{"formula": "YAgW2O8", "sg": "#12", "xc": "r2SCAN", "theoretical band-gap energy [eV]": 3.3}
{"formula": "LiGd4Pd2Sb", "sg": "I4/mcm", "case": "(001) surface", "xc": "r2SCAN", "surface energy [J/m²]": 0.9}
{"formula": "AgHg2GaTe4", "sg": "#121", "case": "start: HSE06", "xc": "G0W0 from HSE06", "lowest direct QP gap from one-shot GW starting from HSE06 [eV]": 0.76, "minimum direct gap minus fundamental gap (G0W0 on HSE06) [eV]": 0.00}
{"formula": "HfGeS3", "sg": "#62", "xc": "r2SCAN+rVV10", "magnetic moment [μ_B/atom]": 0.0}
{"formula": "MoSn2", "sg": "#180", "xc": "r2SCAN", "theoretical band-gap energy [eV]": 0.0}
{"formula": "Zn2MnTa2O8", "sg": "#15", "xc": "HSE06", "magnetic moment [μ_B/atom]": 0.0}
{"formula": "Mn3N", "sg": "#182", "case": "(11-21) face", "xc": "r2SCAN", "surface energy [J/m²]": 1.6}
{"formula": "HfPtZn2", "sg": "#216", "xc": "r2SCAN", "ΔHf [eV atom⁻¹]": -0.6}
{"formula": "PdSbTe", "sg": "#198", "case": "face: (1 0 0)", "xc": "r2SCAN", "remark": "on (100)", "r2SCAN-calculated potential of zero charge (PZC) [V]": 0.02, "area-specific electrochemical double-layer capacitance at the r2SCAN level [μF/cm²]": 14.3}
{"formula": "ScC", "sg": "#62", "case": "(001) face", "xc": "r2SCAN", "surface energy [J/m²]": 2.0}
{"formula": "Mg3WN4", "sg": "Pmn21", "xc": "a search for surface states (r2SCAN)", "remark": "may differ on a face or cut of like energy", "theoretical surface Eg with a semi-local functional [eV]": 3.06}
{"formula": "WAlSi", "sg": "#153", "case": "(11-22) face", "xc": "r2SCAN", "electron work function [eV]": 4.6}